DFT results

YCuOS (space group P4/nmm); r²SCAN, of the electrons alone; birefringence: 0.207; real part of the refractive index: 2.544
ordered Hf0.5Ti0.5Re (space group Fm-3m); r²SCAN, Reuss's bound at 300 K; r2SCAN Reuss-averaged bulk modulus at room temperature: 220 GPa
YGaI (space group P-3m1); r²SCAN+rVV10; mass per unit volume: 5.53 g/cc; energy relative to the most stable decomposition products: -72 meV per atom; Fermi-level density of states: 0.21 per eV per atom
bromine(I) chloride (BrCl) (space group Cmcm); rev-vdW-DF2; net magnetic moment μ: 0.00 μ_B/atom